compound; space group; system; functional; DOS near EF (about ±0.4 eV) [states/eV per atom]
YB₄; P4/mbm; Lu_Y defect, 1 in 8; optB88-vdW; 0.116